1. TiNbSr₂O₆ (space group P4/mmm, tetragonal), -1% uniaxial strain along [001]: optB86b-vdW DOS near EF (about ±0.2 eV) 0.205 states/eV per atom